compound  space group  system  experiment  theory  remark  result
La9In3C2  P-3m1, no. 164  neutral V_In defect (site 2 of 2), 28-atom simulation cell  -  r2SCAN+SOC  -  density of states within about 0.4 eV of the Fermi energy 0.857 states/eV per atom
Ba2ZnS3  Pnma, no. 62  neutral V_Ba defect (10-fold site), 48 atoms per supercell, pure elements as reference  -  r2SCAN+rVV10  doubtful: it includes the strain energy of another functional's geometry  E_f 8.00 eV
stannite Cu2HgSiTe4  I-42m  Bi substituting for Hg, 1 in 5  -  LDA  doubtful: it includes the strain energy of another functional's geometry  ΔE_sub 1.25 eV
(100) CsLiCdTe2 surface  I-4m2, no. 119  4.6-Å-thick slab  -  r2SCAN  -  surface formation energy 0.29 J m⁻²
In4Ga2As5Sb  P1, no. 1  neutral V_As defect (site 1 of 5), 24 atoms per supercell, pure elements as reference  -  LDA  -  E_f 2.41 eV
(11-20) MgCdSeTe surface  R3m, no. 160  6.6-Å-thick slab  -  HISS+SOC  -  calculated smallest direct gap 2.913 eV
Cs2NbCl4I2  I4/mmm  neutral Nb vacancy, 36-atom cell  -  PBEsol  -  density of states within about 0.4 eV of the Fermi energy 0.621 states/eV per atom
ZrTiSe3Te  P3m1, no. 156  neutral Te_Ti defect, 54 atoms per supercell, pure elements as reference  -  HSE06+D3(BJ)  doubtful: it includes the strain energy of another functional's geometry  E_f 3.38 eV
TiN3Cl3  P-1, no. 2  I_Cl defect (site 2 of 3), substitution level 1/12  -  rVV10  -  ΔE_sub 0.97 eV
(111) RhNi3 surface  Pm-3m, no. 221  6.2-Å-thick slab  -  HSE06  doubtful  E_vac − EF 4.28 eV
UIr2Si2  P4/nmm  (100) surface, 4.1 Å film  bulk UIr2Si2 (CaBe2Ge2 type, P4/nmm): band gap 0 eV (a metal, no gap)  HSE06  not the ground state  calculated VBM–CBM gap 0.00 eV
(100) ordered In0.5Al0.5N surface  Pna21, no. 33  8.6-Å-thick slab  In0.5Al0.5N (alloy, wurtzite, P63mc): optical gap 2.56 eV (film, sputtered on sapphire, degenerate n-type 10^20-10^21 cm-3, Burstein-Moss shifted)  HSE12s  -  calculated VBM–CBM gap 2.21 eV
Mg3Zn3SeO5  R32  -  -  PBEsol  -  formation energy from the elements -1.73 eV atom⁻¹
Sb4Se3  R-3m, no. 166  neutral O_i defect, 28-atom simulation cell  -  HSE06+D3(BJ)  -  calculated HOMO-LUMO gap 0.018 eV
Co2Pd3  R-3m, no. 166  neutral V_Co defect, 35-atom simulation cell  -  PBEsol+DMFT  -  largest long-lived d-shell local moment in the paramagnetic state 1.812 μB; maximum short-time (τ = 0) d-shell moment 1.975 μB
Ti5Ta2Pd  Fmm2, no. 42  neutral O_i defect, 32 atoms per supercell, pure elements as reference  -  mBEEF  doubtful: it includes the strain energy of another functional's geometry  E_f -5.27 eV